{"formula": "CdCuTiSe4", "sg": "I-4, #82", "xc": "DFT (PBEsol)", "mean atomic volume [Å³ per atom]": 24.4}
{"formula": "Ta5CuAl4", "sg": "P4/mmm, #123", "xc": "SevenNet-l3i5 (machine-learned potential)", "min. optical phonon freq. at Γ (imag. as negative) [cm^-1]": 35.73}
{"formula": "VCrB4", "sg": "Pmma, #51", "xc": "DFT (r2SCAN)", "bulk modulus B [GPa]": 259}
{"formula": "CSe2 (carbon diselenide)", "sg": "R-3c, #167", "case": "pressurized to 1 GPa", "xc": "PBEsol+D4", "directionally averaged hole effective mass (harmonic mean) [m_0]": 1.261}
{"formula": "Pd4Se", "sg": "P-421c, #114", "xc": "DFT (PBEsol)", "density of electronic states g(E) within roughly 0.4 eV on either side of the Fermi level [states/eV per atom]": 0.536}
{"formula": "SnNBr", "sg": "R-3m, #166", "xc": "r2SCAN+D3(BJ)", "calculated band gap Eg [eV]": 1.24}
{"formula": "SbPTe", "sg": "P4/nmm, #129", "xc": "LDA (VWN)", "calculated band gap Eg [eV]": 0.00}
{"formula": "Pd2CuSn", "sg": "Pmmn", "xc": "DFT (r2SCAN)", "density of electronic states g(E) within roughly 0.2 eV on either side of the Fermi level [states/eV per atom]": 0.385, "E − E(Pmma) [meV atom⁻¹]": -61.51}
{"formula": "PdPtBi2O8", "sg": "P2/m, #10", "case": "biaxially strained by -0.5% in the (100) plane", "xc": "DFT (PBEsol)", "remark": "doubtful: the cell may not be fully relaxed", "mean atomic volume [Å³ per atom]": 12.8}
{"formula": "EuAgTeF", "sg": "P4/nmm", "xc": "DFT (r2SCAN)", "largest single-site spin moment (m_max) [μB]": 6.573}
{"formula": "SnSiAs2", "sg": "I-42d, #122", "xc": "DFT (r2SCAN)", "density of electronic states g(E) within roughly 0.2 eV on either side of the Fermi level [states/eV per atom]": 0.086}
{"formula": "Co4CdIn3", "sg": "P4/mmm, #123", "xc": "OFR2", "density of electronic states g(E) within roughly 0.2 eV on either side of the Fermi level [states/eV per atom]": 0.603}
{"formula": "Lu2Sc6SbAs7", "sg": "Imm2", "case": "+2% uniaxial strain along [010]", "xc": "PET-MAD-S 1.6 (machine-learned potential)", "strain energy [meV atom⁻¹]": 4.366, "uniaxial normal stress (compression negative) [GPa]": 3.172}
{"formula": "Hf2NbSe3Te3", "sg": "P3m1", "case": "+2% biaxial strain in the (0001) plane", "xc": "r2SCAN+rVV10", "lattice strain Δd/d0 of the (0001) planes [%]": -1.113}
{"formula": "β-divanadium pentoxide", "sg": "P21/m, #11", "case": "biaxially strained by +2% in the (001) plane", "experiment": "V2O5 (phase not stated): optical gap = 2.2 eV (undoped)", "xc": "B3PW91", "calculated band gap Eg [eV]": 2.99}
{"formula": "TiV2W", "sg": "Immm", "case": "-1% biaxial strain in the (100) plane", "xc": "MACE-MPA-0 (machine-learned potential)", "strain energy [meV atom⁻¹]": 2.439, "mean in-plane normal stress in the tension-positive convention [GPa]": -2.639}